third transition state in the aqueous cleavage of the Si-N bond of Si(NH2)3-N(SiH3)2 (a cluster model of silicon nitride) by NH2OH (by its O), 3 further explicit waters, etchant at 1 mol/L, associative path; at this point: Si-O forms by ωB97M-V/SMD//B3LYP-D4 => Si-N WBO (bond to leaving group) 0.65, intrinsic atomic orbital (IAO) charge on the Si center 1.70 e, leaving-nitrogen IAO charge -1.33 e, Si-O Wiberg bond order (forming bond) 0.12
third transition state in the aqueous cleavage of the Si-N bond of Si(NHSiH3)(NH2)2-NHSiH3 (a cluster model of silicon nitride) by water, 3 further explicit waters, in pure water, associative path; at this point: H transfer by ωB97M-V/SMD//B3LYP-D4 => Si-N WBO (bond to leaving group) 0.38, intrinsic atomic orbital (IAO) charge on the Si center 1.72 e, leaving-nitrogen IAO charge -0.94 e
second transition state in the aqueous cleavage of the Si-N bond of Si(NHSiH3)F2-NHSiH3 (a cluster model of silicon nitride) by HF with H3O⁺, 3 further explicit waters, etchant at 1 mol/L, its parts already together, associative path; at this point: H transfer by ωB97M-V/SMD//B3LYP-D4 => Si-N WBO (bond to leaving group) 0.63, intrinsic atomic orbital (IAO) charge on the Si center 1.91 e, leaving-nitrogen IAO charge -1.09 e
first transition state in the aqueous cleavage of the Si-N bond of SiF3-N(SiH3)2 (a cluster model of silicon nitride) by HF with H3PO4, 3 further explicit waters, etchant at 1 mol/L, its parts already together, associative path; at this point: Si-F forms and H transfer by ωB97M-V/SMD//B3LYP-D4 => Si-N WBO (bond to leaving group) 0.80, intrinsic atomic orbital (IAO) charge on the Si center 2.02 e, leaving-nitrogen IAO charge -1.35 e, Si-F Wiberg bond order (forming bond) 0.17